1. AlGa$_3$In$_2$N$_6$ (P3m1), titanium incorporated on the aluminum sublattice, 1 out of 4: DFT (PBE) (remark: doubtful) net μ$_{spin}$ per cell 0.127 μB, maximum site-projected spin moment 0.108 μB
2. MoSTe$_3$W (P3m1): optB88-vdW mixing enthalpy with respect to P$\bar{6}$m2 WMoTe$_4$ and P$\bar{6}$m2 WMoS$_4$ 51.14 meV per atom
3. Al$_4$As$_2$InP$_3$ (Imm2), (100) surface, film 6.0 angstroms in thickness: DFT (PBEsol) VBM depth below vacuum 5.31 eV
4. Al$_2$AsGaSb$_2$ (Imm2), (100) surface, film 6.4 angstroms in thickness: PBE+D3 VBM depth below vacuum 4.88 eV
5. AuNb$_3$ (Pm$\bar{3}$n), lithium incorporated on the gold sublattice, 1 out of 8: r2SCAN meta-GGA (remark: doubtful: it includes the strain energy of another functional's geometry) substitution energy 1.78 eV
6. C$_6$MoSi$_2$Ti$_3$ (C2), (100) surface, film 14.5 angstroms in thickness: r2SCAN meta-GGA mean nearest-neighbor separation 1.910 Å, extent of the slab's atomic coordinates along the surface normal 13.01 Å, shortest interatomic distance 1.812 Å
7. Al$_5$As$_5$GaP (Pmm2): DFT (PBE) average nearest-neighbor distance around P (CN = 4) 2.409 Å
8. BiSbSe$_3$ (R3m): MACE-MPA-0+D3(BJ) (machine-learned potential) B$_0$ 36 GPa